First-principles data

At the r2SCAN+rVV10 level, a surface Zr atom (bonded to 7 O and H; 1.7 Å below the adsorbate-free surface's top heavy atom) beside intact adsorbed trisilylamine on ($\bar{1}$11)-oriented monoclinic ZrO$_{2}$ after surface hydroxylation (4.5 × 10¹⁴ OH/cm² in bridging sites) (surface coverage 0.75 nm⁻²) shows a shortest Zr–O bond of 2.03 Å, a maximum Zr–O bond length of 2.33 Å and a Zr-H bond distance of 2.15 Å.